At the HSE06 level, CaAlSiH (space group P3m1) shows a computed least direct gap of 1.68 eV.
At the HSE06 level, KAuTe₂ (space group P4/mbm) shows a computed least direct gap of 1.52 eV.